{"compound": "Mg4RhCu", "space_group": "I422", "system": "(100) surface, 12.6 Å film", "method": "GGA-PBEsol", "E_surf [J m⁻²]": 1.38}